{"compound": "corundum-type diindium trioxide", "space_group": "R-3c", "method": "WC", "remark": "doubtful", "orientationally averaged effective hole mass (harmonic average) [mₑ]": 1.644}
{"compound": "Ba2ZrPbO6", "space_group": "P4/mmm", "method": "PW91", "remark": "doubtful", "orientationally averaged effective hole mass (harmonic average) [mₑ]": 1.488}
{"compound": "Na6AsPO8", "space_group": "P23", "system": "2.5 GPa", "method": "RPBE", "remark": "doubtful", "orientationally averaged effective hole mass (harmonic average) [mₑ]": 4.575}
{"compound": "SnO2", "space_group": "P6322", "method": "LDA", "remark": "doubtful", "orientationally averaged effective hole mass (harmonic average) [mₑ]": 3.689}
{"compound": "GeSiO4", "space_group": "Cmmm", "system": "on the lattice of SnSiO4", "method": "PBEsol+U", "orientationally averaged effective hole mass (harmonic average) [mₑ]": 1.402}
{"compound": "anatase (titanium(IV) oxide)", "system": "biaxial ε_∥ = +0.5%, (110) plane", "method": "GGA-PBEsol", "remark": "doubtful", "orientationally averaged effective hole mass (harmonic average) [mₑ]": 1.415, "observed": "unstrained TiO2 (anatase, I41/amd): hole mass 0.8 m_e (298 K)"}
{"compound": "cubic ZrO2", "space_group": "Fm-3m", "system": "at 3 GPa", "method": "RPBE", "orientationally averaged effective hole mass (harmonic average) [mₑ]": 0.714}
{"compound": "SnSiC2", "space_group": "P3m1", "system": "P3m1-ordered, unlike-pair fraction 38%", "method": "PBEsol+D3", "orientationally averaged effective hole mass (harmonic average) [mₑ]": 0.504}
{"compound": "Zn4S2SeTe", "space_group": "P3m1", "method": "GGA-PBEsol", "remark": "doubtful: the gap is so narrow that the bands may be inverted", "orientationally averaged effective hole mass (harmonic average) [mₑ]": 0.236}
{"compound": "Ge2Ga2O5", "space_group": "P-3m1", "method": "r²SCAN", "orientationally averaged effective hole mass (harmonic average) [mₑ]": 1.117}
{"compound": "Si3GeN4SeO", "space_group": "P1", "method": "r²SCAN", "remark": "doubtful", "orientationally averaged effective hole mass (harmonic average) [mₑ]": 1.934}
{"compound": "La2YAl3O9", "space_group": "P4/mmm", "method": "GGA-PBE", "remark": "doubtful", "orientationally averaged effective hole mass (harmonic average) [mₑ]": 0.964}